First-principles data

optB86b-vdW gives TaSe2 (space group R-3m, no. 166) a ρ_calc of 7.89 g/cc and a N(E_F) of 0.53 per eV per atom. Measurements on it find a density of 8.593 g/cm³ (CdCl2 type, powder, X-ray density).

Boltzmann equation in r2SCAN gives LaMnSbO (space group P4/nmm) (temperature: 300) an average frequency-normalised phonon broadening at 300 K at the r2SCAN level of 1.5 % and a proportion of κ_L due to wave-like phonon tunnelling at 300 K (Boltzmann equation, r2SCAN) of 1.30 %.

r2SCAN+rVV10 predicts that the (101) surface of CuHg2CdGaTe5 (space group C2221) has an E_surf of 0.36 J/m^2.

r2SCAN predicts that Ni3Co4Fe (space group I4/mmm, no. 139) has an atomic volume of 10.8 Å³ per atom.

HSE06 predicts that SnHfO3 (space group R3m, no. 160) has a calculated lowest direct bandgap of 3.76 eV, a calculated band gap including spin-orbit coupling of 3.74 eV, a ρ_calc of 7.96 g/cc and a signed distance to the hull of all other phases (positive above) of 147 meV/atom.

r2SCAN0 predicts that Rb3ReO5 (space group P-421m) has an electronic contribution to the dielectric constant of 2.73, a lowest optical phonon frequency at Γ of 22 cm-1 and a highest zone-centre phonon wavenumber with the longitudinal-optical (LO) correction of 945 cm-1.

r2SCAN+rVV10 predicts that ErCl3 (space group C2/m, no. 12) has a ρ_calc of 3.57 g/cc and a signed distance to the hull of all other phases (positive above) of 30 meV/atom. When ErCl3 (monoclinic, C2/m) is measured, the density is 3.77 g/cm³ (298 K, X-ray density).

r2SCAN gives Hf2Mg3N4 (space group R-3m, no. 166) a CIELAB a* − b* of 19.

r2SCAN+rVV10 gives AlRbTe2(110) (space group I4/mcm, no. 140) (remark: may be polar) an E_surf of 0.86 J/m^2.

r2SCAN gives Sc2HfAu3 (space group P21/m) a ρ_calc of 11.99 g/cc, a signed distance to the hull of all other phases (positive above) of 11 meV/atom, an atomisation energy per atom of 4.87 eV atom⁻¹ and a N(E_F) of 0.46 per eV per atom.

r2SCAN gives Ag2CaSi2(110) (space group P4/nmm, no. 129) a work function of 3.95 eV.

r2SCAN gives ThSr5K3F17 (space group Pm, no. 6) a calculated bandgap of 6.10 eV.

DD-RSH-CAM with spin-orbit coupling predicts that Bi2O3 (space group Iba2, no. 45) has a calculated smallest vertical gap relative to the band gap E_g, both from DD-RSH-CAM of 0.32 eV.

HSE06 predicts that Mg2SnO4 (space group Pbam) (temperature: 300) has a lattice contribution to the thermal conductivity at 300 K, maximum over all directions (Boltzmann transport, HSE06) of 12.08 W m-1 K-1, a HSE06-BTE average κ_lat at 300 K with no isotope scattering of 9.78 W m-1 K-1, a relative weight of the four-phonon channel in the scattering of phonons that carry heat, from HSE06-based Boltzmann transport at 300 K of 7.8 %, a thermal-conductivity-weighted median phonon mean free path at 300 K from HSE06 BTE calculations of 22.1 nm, a lattice thermal conductivity along the a axis at 300 K from the Boltzmann transport equation with HSE06 of 8.46 W m-1 K-1 and a HSE06-BTE κ_l ∥ b at 300 K of 8.28 W m-1 K-1.

HSE06 predicts that SiB4O8 (space group C2, no. 5) has a calculated lowest direct bandgap of 9.43 eV.

r2SCAN+U gives Ta2MnO6 (space group P4_2/mnm, no. 136) a rigidity modulus of 89 GPa and a modulus of elasticity of 231 GPa.

r2SCAN predicts that the (001) surface of BeSiB2As4 (space group I-4) (remark: may be polar) has an E_surf of 1.31 J/m^2.

r2SCAN predicts that Al3Re5(103) (space group P4/mmm, no. 123) has a work function of 4.68 eV.

r2SCAN+rVV10 gives NbNa2N2 (space group R-3m, no. 166) a formation energy from the elements of -0.77 eV atom⁻¹.

r2SCAN predicts that SnTa2MoSe3S3 (space group P-1) has an electronic contribution to the dielectric constant of 13.76, a minimum optical vibrational frequency of 32 cm-1, a highest zone-centre phonon wavenumber with the longitudinal-optical (LO) correction of 383 cm-1, a highest principal index of refraction of 3.91 and a mean Born dynamical charge on Mo of -3.13 e.

PBE0 gives HfO2 (space group C2/m, no. 12) a static dielectric constant ε_0 of 20.1. In the lab, HfO2 (phase not stated) shows a static permittivity of 25 (gate dielectric).

HSE06 predicts that Ir2W5B14 (space group Pmmn, no. 59) has a calculated bandgap of 0.00 eV.

r2SCAN with spin-orbit coupling, by independent particles and with the shift to HSE06's gap, where absorption reaches 1 per μm gives GaGeSe (space group P-3m1) (gap: HSE06, wavelength: 589, thickness: 500) (remark: 0.33 eV above the gap) a photon energy at which the absorption coefficient reaches 1 μm⁻¹ with spin-orbit coupling of 1.31 eV.

r2SCAN gives Mg3YAs3 (space group R-3, no. 148) a rigidity modulus of 39 GPa and a modulus of elasticity of 96 GPa.